Computed values

Within r2SCAN, interstitial Ta in cubic Sc2O3 in Ia-3 is found to have a shortest Ta–O bond length, q = -1 of 2.21 Å.